Simulation summary

formula; system; method; remark; result
bare Cu(111) surface; "reaction Ru(EtCp)2 → C14H17Ru* + H* (by C-H scission; Ru(EtCp)2 = bis(ethylcyclopentadienyl)ruthenium) at a full inhibitor layer of 1-hexene (bound by BuCHCH2 → C6H11* + ½ H2; 2.7 per nm²), less one molecule per cell,, 1.48 nm² of surface per supercell"; r2SCAN+rVV10; "not checked against measurements; an unconfirmed saddle"; "saddle-point energy relative to the isolated reactants 0.10 eV; activation barrier relative to the adsorbed state 1.34 eV; change in transition-state energy due to the inhibitor (inhibited − uninhibited, most favorable site on each) 0.14 eV"
clean TiN (100) facet; "reaction ZrCp(NMe2)3 → Zr(C5H5)(NMe2)2* + NMe2* (ZrCp(NMe2)3 = (cyclopentadienyl)tris(dimethylamido)zirconium) at a full inhibitor layer of aniline (bound by aniline → C6H6N* + ½ H2; 4.5 per nm²), less one molecule per cell,, 1.78 nm² of surface per supercell"; rev-vdW-DF2//r2SCAN+rVV10; not checked against measurements; "saddle-point energy relative to the isolated reactants 1.29 eV; activation barrier relative to the adsorbed state 1.99 eV; change in transition-state energy due to the inhibitor (inhibited − uninhibited, most favorable site on each) 2.42 eV; ΔE_rxn (separated reactants → adsorbed products) -0.39 eV"
non-crystalline HfO2 with 6.7 surface OH groups per square nanometer; "reaction O-H* + Hf(OiPr)4 → O-Hf(OiPr)3* + iPrOH (Hf(OiPr)4 = tetraisopropoxohafnium) at a full inhibitor layer of bis(dimethylamino)dimethylsilane (bound by SiMe2(NMe2)2 + H* → SiC4H12N* + C2H7N; 1.7 per nm²), less one molecule per cell,, lateral cell area 1.19 nm², under 10 Pa of gas"; transition-state theory on optB88-vdW//r2SCAN+rVV10; "not checked against measurements; crowded by its periodic images; one patch of a glass that a learned potential made; with estimated vibrations"; "Arrhenius activation energy of the reaction from the adsorbed state at 250 °C 0.32 eV; log k (base 10, k in s⁻¹) for the surface reaction from the adsorbed state at 250 °C 10.0"
amorphous SiO2 with 4.1 OH per nm²; "tricarbonyl(trimethylenemethane)ruthenium adsorbed on a full inhibitor layer of (dimethylamino)dimethyl(octyl)silane (bound by SiMe2(nOct)(NMe2) + H* → SiC10H23* + C2H7N; 2.8 per nm²), 1.45 nm² cell"; transition-state theory on r2SCAN+rVV10; "not checked against measurements; one patch of a glass that a learned potential made; the slab has a lower form; with estimated vibrations"; "molecular desorption activation energy from the local Arrhenius slope at 250 °C 0.64 eV; log10 of the prefactor of molecular desorption in s⁻¹ at 250 °C 17.6; log10[k_des,mol (s⁻¹)] at 150 °C 9.9; log10[k_des,mol (s⁻¹)] at 250 °C 11.4; log10[k_des,mol (s⁻¹)] at 350 °C 12.4"
bare W(110) surface; "reaction Mo(cht)(CO)3 → C10H7MoO3* + H* (by C-H scission; Mo(cht)(CO)3 = tricarbonyl(cycloheptatriene)molybdenum) at a full inhibitor layer of butylphosphonic acid (bound by BuPO3H2 → PC4H10O3* + ½ H2; 5.4 per nm²), lateral cell area 1.48 nm², under 10 Pa of gas"; transition-state theory on rev-vdW-DF2//r2SCAN+rVV10; "not checked against measurements; a surface atom is drawn up, over an unknown barrier; from a constrained structure, not a true saddle; the inhibitors move aside, over an unknown barrier; with estimated vibrations"; log k (base 10, k in s⁻¹) for the surface reaction from the adsorbed state at 250 °C -83.1
bare Ru(0001); "reaction HfCp2Me2 → C12H15Hf* + H* (by C-H scission; HfCp2Me2 = bis(cyclopentadienyl)dimethylhafnium) at a full inhibitor layer of butanal (bound by butanal → C4H7O* + ½ H2; 3.8 per nm²), less one molecule per cell,, 1.57 nm² cell"; r2SCAN+rVV10; "not checked against measurements; an unconfirmed saddle"; "saddle-point energy relative to the isolated reactants -0.70 eV; activation barrier relative to the adsorbed state 0.31 eV; change in transition-state energy due to the inhibitor (inhibited − uninhibited, most favorable site on each) 0.68 eV"
Si(100)-(2×1):OH,H (one pair per dimer, OH confined to one side of the dimer row); reaction O-H* + Ru(tmm)(CO)3 → O-Ru(CO)3(tmm·H)* (Ru(tmm)(CO)3 = tricarbonyl(trimethylenemethane)ruthenium), lateral cell area 1.18 nm², under 10 Pa of gas; transition-state theory on r2SCAN+rVV10; "this method missed its lab check on sticking probabilities; the product can fall back, so it assumes a further step that takes 1 s"; "log₁₀ of the net reaction rate per surface site (s⁻¹) at 150 °C, side reactions ignored -8.2; log₁₀ of the net reaction rate per surface site (s⁻¹) at 250 °C, side reactions ignored -9.2; log₁₀ of the net reaction rate per surface site (s⁻¹) at 350 °C, side reactions ignored -10.0; log₁₀ of the net reaction rate per surface site (s⁻¹) at 450 °C, side reactions ignored -10.5"